CH2OH adsorbate on Ru(10-15) predosed with 1.2 dmpd per square nanometre, 1.69 nm² cell, dmpd: 2,4-dimethylpentadienyl / rev-vdW-DF2 / shortest bond from adsorbate C to surface Ru: 2.09 Å / shortest bond from adsorbate O to surface Ru: 2.21 Å / C-H bond length within the adsorbate: 1.10 Å / C-O bond length within the adsorbate: 1.47 Å / O-H bond length within the adsorbate: 0.99 Å